Computed values

Sn substituting for Ga (9-fold site) in Hf3Co2Ga4 [P-6] (25% Sn) was studied in r2SCAN, where its density of states within about 0.4 eV of the Fermi level equals 0.365 states/eV per atom.
Within TM, tin substituting for platinum in Pt3Bi2Se2 [I213] (site fraction 1/12) is found to have a density of states within about 0.4 eV of the Fermi level of 0.316 states/eV per atom.
The neutral rubidium vacancy in RbO8 [C2/m] (supercell of 36 atoms) was studied in PBEsol (remark: doubtful: the average over energy may be far from the value at the Fermi level itself, and can even change the other way), where its density of states within about 0.4 eV of the Fermi level equals 0.336 states/eV per atom.
Ba3Al2GeSi [C2/c] was studied in WC, where its density of states within about 0.4 eV of the Fermi level equals 0.520 states/eV per atom.
Within SOGGA, BaPd3Ga4 [P4/mmm] is found to have a density of states within about 0.4 eV of the Fermi level of 0.455 states/eV per atom.
Within r2SCAN, lead substituting for iron in L12 Fe3Pt [Pm-3m] (site fraction 1/24) is found to have a density of states within about 0.4 eV of the Fermi level of 0.678 states/eV per atom, a spin polarisation near the Fermi level of -67.07 %, a net spin moment of the cell of 70.93 μB and a largest spin moment on one atom of 3.289 μB.
Within optB86b-vdW, Zr4Ti2NbN7 [R-3m] is found to have a density of states within about 0.4 eV of the Fermi level of 0.397 states/eV per atom.
Within r2SCAN, lutetium substituting for indium in inverse perovskite Sc3InN (25% Lu doping) (remark: doubtful: the average over energy may be far from the value at the Fermi level itself, and can even change the other way) is found to have a density of states within about 0.4 eV of the Fermi level of 0.621 states/eV per atom.
LaYOs4 [F-43m] was studied in HSE06, where its density of states within about 0.4 eV of the Fermi level equals 0.793 states/eV per atom.
MgTi5Ni6 [C2/m] was studied in optB86b-vdW, where its density of states within about 0.4 eV of the Fermi level equals 1.071 states/eV per atom.
Within PBEsol, MgCdSc3Ag [I4/mmm] is found to have a density of states within about 0.4 eV of the Fermi level of 1.022 states/eV per atom, a shear modulus (Hill average) of 36.81 GPa, a Young's modulus (Hill average) of 94.11 GPa, a highest zone-centre vibration of the computed cell of 261.7 cm⁻¹, an energy of mixing from Mg2Sc3Ag and Cd2Sc3Ag in the P4/mmm structure of -7.554 meV/atom and a Poisson's ratio (Hill average) of 0.278.
A neutral Sb-on-Au antisite (8-fold site) in Ca4Au3Sb [I4/mmm] (32-atom cell) was studied in r2SCAN, where its density of states within about 0.4 eV of the Fermi level equals 0.352 states/eV per atom.
Oxygen substituting for boron in FeNiB [Pnma] (site fraction 1/8) was studied in OFR2, where its density of states within about 0.4 eV of the Fermi level equals 0.632 states/eV per atom, its spin polarisation near the Fermi level equals -42.88 %, its net spin moment of the cell equals 20.9 μB and its largest spin moment on one atom equals 2.485 μB.
Within PBEsol, neutral titanium on the niobium site in Ti4NbCN4 [I4/mmm] (supercell of 50 atoms) is found to have a density of states within about 0.4 eV of the Fermi level of 0.407 states/eV per atom.
Within r2SCAN, the neutral aluminum vacancy (14-fold site) in MnCo3Al4 [P4/mmm] (supercell of 32 atoms) (remark: doubtful: the cells may be in different spin or electronic states, so their differences needn't come from the stated change) is found to have a density of states within about 0.4 eV of the Fermi level of 0.455 states/eV per atom, a spin polarisation near the Fermi level of 0.24 % and a net spin moment of the cell of 12.88 μB.
The neutral aluminum vacancy in V4AuAlC2 [P-6m2] (supercell of 32 atoms) was studied in r²SCAN+SOC, where its density of states within about 0.4 eV of the Fermi level equals 0.600 states/eV per atom.
Within LDA, Al substituting for In (site 2 of 3) in In3B3P5As [P3m1] (1 in 9) is found to have a density of states within about 0.4 eV of the Fermi level of 0.120 states/eV per atom.
A neutral carbon self-interstitial in Ge6C [R3m] (supercell of 42 atoms) was studied in HSE12s, where its density of states within about 0.4 eV of the Fermi level equals 0.046 states/eV per atom.
The neutral antimony vacancy (site 3 of 3) in Sr2CaPd3Sb4 [P-4m2] (supercell of 30 atoms) was studied in HSE03, where its density of states within about 0.4 eV of the Fermi level equals 0.373 states/eV per atom.
Gold substituting for zinc in CaZn2Ga3 [P6/mmm] (site fraction 1/12) was studied in LDA, where its density of states within about 0.4 eV of the Fermi level equals 0.333 states/eV per atom.
Within PBEsol, a neutral Ti-on-Co antisite (6-fold site) in Co2TiO4 [Imma] (28-atom cell) (remark: not the ground state) is found to have a density of states within about 0.4 eV of the Fermi level of 0.540 states/eV per atom, a spin polarisation near the Fermi level of -76.36 %, a net spin moment of the cell of 18.98 μB and a largest spin moment on one atom of 2.428 μB.
The neutral aluminum vacancy (5-fold site) in ordered BaIn2.5Al1.5 [P-4m2] (supercell of 30 atoms) was studied in HSE06, where its density of states within about 0.4 eV of the Fermi level equals 0.299 states/eV per atom.
Neutral ruthenium on the platinum site in Sc3RuPt2 [P4/mmm] (supercell of 24 atoms) was studied in r²SCAN+rVV10, where its density of states within about 0.4 eV of the Fermi level equals 0.367 states/eV per atom.
Silicon substituting for carbon in V3GaC [Cmcm] (site fraction 1/6) was studied in r2SCAN, where its density of states within about 0.4 eV of the Fermi level equals 0.662 states/eV per atom.
Within PBEsol, neutral hafnium on the silicon site (next to 3 Hf, 1 Nb, 9 Si and 1 Ti) in Hf2TiNbSi8 [C222] (supercell of 36 atoms) is found to have a density of states within about 0.4 eV of the Fermi level of 0.338 states/eV per atom.
Within N12, Ta3WTi2C6 [P-1] is found to have a density of states within about 0.4 eV of the Fermi level of 0.346 states/eV per atom.
A neutral La vacancy (15-fold site) in La3GaO [C2/m] (30-atom cell) was studied in BEEF-vdW, where its density of states within about 0.4 eV of the Fermi level equals 1.008 states/eV per atom.
PdAuSn4 [P4/mmm] was studied in SOGGA11, where its density of states within about 0.4 eV of the Fermi level equals 0.450 states/eV per atom.
Within r²SCAN+rVV10, NiCo2Te4 [I41/amd] is found to have a density of states within about 0.4 eV of the Fermi level of 0.416 states/eV per atom.
Within r2SCAN, Sb substituting for Ge in TiIrGe [P-62c] (1 in 12) is found to have a density of states within about 0.4 eV of the Fermi level of 0.364 states/eV per atom.
V8AlGe2 [C2/m] was studied in r2SCAN, where its density of states within about 0.4 eV of the Fermi level equals 0.753 states/eV per atom.
Neutral cobalt on the silicon site (site 1 of 5) in CoNi4Si10 [C2/m] (supercell of 45 atoms) was studied in r2SCAN, where its density of states within about 0.4 eV of the Fermi level equals 0.254 states/eV per atom.